Calculated properties

We ran DFT (r2SCAN) on orthorhombic LaCu5Sn (space group Pnma, orthorhombic) and found that its shear modulus G is 47 GPa and its elastic modulus (E) is 123 GPa.
We ran DFT (r2SCAN) on orthorhombic Rb2PtTe2 (space group Immm, orthorhombic) and found that its high-frequency dielectric constant ε∞ (r2SCAN) is 6.17.